Q: What does r²SCAN give for HfAsSe (space group #71)?
A: The volume is 20.1 Å3/atom.

Task: estimate the r2SCAN+rVV10 result for Sc3SiTe2 (space group #164).
Answer: incompressibility 70 GPa

Q: What does r²SCAN give for Ca2NiWO6 (space group P21/c)?
A: The incompressibility is 161 GPa.

Task: estimate the r2SCAN+U result for the titanium vanadium oxide Ti4VO8 (space group #1).
Answer: rigidity modulus 75 GPa and modulus of elasticity 183 GPa